[r2SCAN meta-GGA] GB diffusion of O in fcc Ir, Σ9 (221)[1-10] symmetric tilt boundary (remark: this method missed its lab check): [1-10] diffusion activation energy, migration plus any defect formation = 0.39 eV, [11-4] diffusion activation energy, migration plus any defect formation = 2.09 eV, activation energy in the easiest direction minus the bulk value = -2.47 eV, activation energy in the easiest direction minus the bulk value, plus the segregation energy = -3.32 eV
[HISS] gallium nitride, Mn-Ge pair (Mn_Ga–Ge_Ga), net spin 4 μB at charge +1 and 5 μB at charge 0 (remark: such barriers missed their lab check, and real ones can be far lower): ΔEb for electron capture, q = +1 (classical, from potential energy curves along the configuration coordinate) = 1.14 eV, Marcus barrier for electron capture in charge state +1 = 1.38 eV, classical hole-capture energy barrier from the crossing of the configuration-coordinate curves, initial charge 0 = 0.17 eV, activation barrier for capture of a hole at charge 0, Marcus model = 0.09 eV
[HSE06 ΔSCF] SiO2 on 4H-SiC(1-100), Si atom (bonded to 3 C at 1.94 to 1.96 Å; 0.0 Å from the defect's centre; 0.2 Å into the 4H-SiC from the interface) at a Si dangling bond (backed by three C) (charge -1; 0.2 Å into the 4H-SiC from the interface) in a stack (remark: atoms' shifts narrowly missed their lab check; one small model of the interface; the frozen core made Si's shifts 12% too large in test molecules): Si 2p BE shift vs. the same atom without the defect = -2.09 eV
[LAK on r2SCAN geometries] amorphous oxide of In and Zn in the atomic ratio 5:1, In atom (bonded to 6 O; 2.51 Å from the defect) at interstitial H (charge -1; as H on metal; nearest metals In at 1.8 Å, In at 2.3 Å, In at 2.5 Å, In at 3.1 Å and In at 3.1 Å) (remark: such values missed their lab check, which had only other elements; a learned potential made the glass; usually not the lowest form at this charge; includes a lasting rearrangement of the glass): ¹¹⁵In C_Q = 264 MHz
[ωB97X-D3(BJ)] protonolysis channel of the gas-phase RhCl3 + (CH3)3CNH2 reaction leading to Rh((CH3)3CNH)Cl2 + HCl (remark: a ground state's spin is unsure): d(Rh–N) of the new bond in the first product = 1.85 Å, Mayer bond order (MBO) of the newly formed Rh–N bond in the first product = 1.14, Hirshfeld partial charge on the Rh atom of the first product = 0.43 e
[r2SCAN meta-GGA] indium phosphide, S-Be pair (S_P–Be_In), charge 0 (remark: such values missed their lab check, which had only other elements; one k-point can split like atoms by about 0.3 eV): average change in phosphorus 2p binding energy from its perfect-crystal value for 3 atoms 2.8 Å from the defect center (initial-state approximation) = -0.17 eV, average change in indium 3d binding energy from its perfect-crystal value for 3 atoms 3.3 Å from the defect center (initial-state approximation) = 0.43 eV, average change in indium 3d binding energy from its perfect-crystal value for 5 atoms 4.2 Å from the defect center (initial-state approximation) = -0.03 eV, average change in indium 3d binding energy from its perfect-crystal value for 3 atoms 5.0 Å from the defect center (initial-state approximation) = -0.05 eV, average change in phosphorus 2p binding energy from its perfect-crystal value for 2 atoms 5.4 Å from the defect center (initial-state approximation) = 0.11 eV
[binary-encounter-Bethe (BEB) theory on Hartree-Fock orbitals with an ωB97M-V threshold] gaseous GaMe2(vinyl), name: dimethyl(vinyl)gallium (remark: this method missed its lab check): maximum total ionisation cross section by electron impact = 14.3 Å²
[HSE06 on r2SCAN geometries] MgZnO2 (Pmc21) with Si on 12.5% of the Zn sites (2.6×10²¹ cm⁻³), ordered alloy, periodic array of neutral dopants, at the undoped r2SCAN lattice, site symmetry m, no spin-orbit coupling (remark: not checked against measurements; the host is distorted throughout the cell; the valence band edge is ill-defined): change in energy with doping of the lowest level arising from valence band edge splitting = -0.446 eV, spectral weight of the lowest VBM-derived level = 16 %, shift of the second-lowest VBM sublevel (doped − undoped) = -0.030 eV, Bloch spectral weight of the second level of the split VBM in order of increasing energy = 46 %
[HSE06 hybrid DFT] gallium arsenide, Mg-Ga pair (Mg_Ga–Ga_As), in its lowest form at each charge: formation energy change ΔE_form at the VBM for defect charge +3 and a -1.5% hydrostatic change in cell volume = 156 meV, formation energy change ΔE_form at the VBM for defect charge +3 and a +1.5% hydrostatic change in cell volume = -158 meV
[r2SCAN meta-GGA] amorphous In-Ga-Zn-O (In:Ga:Zn = 2:3:1), H atom (neighbours Ga at 1.69 Å (which has 4 O), Ga at 1.80 Å (5 O); nearest O at 2.36 and 2.46 Å) at an O vacancy with one H 4.2 Å away (charge -1; as H on metal; the missing O was bonded to 2 In and 2 Ga; the metals nearest to the vacant site are In at 1.6 Å, Zn at 1.8 Å, Ga at 1.9 Å, Ga at 3.1 Å and Ga at 3.6 Å) (remark: such values missed their lab check, which had only other elements; a learned potential made the glass; it may ionize in a larger cell; metals trap two of the electrons, and in HSE06 such forms are almost never as stable as charge +1): ²H quadrupole coupling constant C_Q = 0.083 MHz, asymmetry parameter of the nuclear quadrupole interaction = 0.10
[DFT (PBEsol)] bare Ru(0001) surface, band of the umbrella of CH3 bonded to three Ru (3 modes per cell) at the reacting site after the step AlMe2* → AlMe* + Me* (earlier: AlMe3 monomer dissociates at its bond to Me), 1.0 nm² cell (remark: such values missed their lab check in r2SCAN+rVV10; one Me had left the Al atom beforehand, which the equation doesn't show; the product may have lower forms): intensity-weighted average harmonic wavenumber = 1135 cm-1
[HSE06-D3(BJ) on r2SCAN+rVV10 geometries] parallel bilayer of MgCl2 on GaS midway between AbbA BcA and AbbA CaB stacking, sites lettered from the bottom, anions in capitals, strained to a common lattice (remark: not checked against measurements; sensitive to the layer spacing, which this method didn't relax): stacking energy ΔE referenced to AbbA BcA = 12.75 meV per unit cell
[HSE06 hybrid DFT] silicon, Li-Pt pair (Li_i–Pt_Si), charge 0, spin 1/2, about C1 symmetry, nucleus: Li with 9 Si at 2.44 to 2.76 Å and 1 Pt at 2.50 Å, part of the defect, 2.5 Å from the atom with the most spin (remark: the ground state is unsure): A(⁷Li) principal value (smallest in magnitude) = -0.09 MHz, intermediate-magnitude principal component of the ⁷Li HFC tensor = 0.39 MHz, ⁷Li principal hyperfine coupling constant of largest magnitude = -1.61 MHz
[HISS] oxygen-vacancy–hydrogen complex near the interface of a-Al2O3-capped β-Ga2O3(-201), 3.3 Å into the β-Ga2O3 from interface 1 (remark: one site in one model; not checked against measurements): energy required to remove the H atom to a free neutral atom at fixed defect charge +1 = 3.69 eV, binding energy (positive if bound) relative to a free H atom (Fermi level at the CBM of β-Ga2O3) = 1.93 eV
[HSE06 hybrid DFT] rutile tin dioxide in P42/mnm, No. 136, Al-Al pair (Al_Sn–Al_Sn), charge -1, spin 1/2, about Cs symmetry, nucleus: Al with 6 O at 1.87 to 2.16 Å, part of the defect, 2.16 Å from the atom with the most spin (remark: the isotropic part lacks core polarization): isotropic component of the aluminum-27 hyperfine interaction = -10.9 MHz, ²⁷Al anisotropic hyperfine constant b (A∥ = a + 2b) = 0.89 MHz
[LAK ΔSCF on r2SCAN geometries] monoclinic HfO2(010) with tungsten(110) top and bottom electrodes, added O atom (bonded to 5 W at 1.93 to 2.31 Å; 2.5 Å into the electrode from the electrode's outer plane) at interstitial O (2.5 Å into the electrode from the electrode's outer plane) in a stack (remark: atoms' shifts narrowly missed their lab check; one small model of the interface; the shift's zero is unsure by a few tenths of an eV; includes this model's interface dipole): O 1s XPS chemical shift relative to the average binding energy 3–5.5 Å from the metal electrode in defect-free monoclinic HfO2(010) = 1.15 eV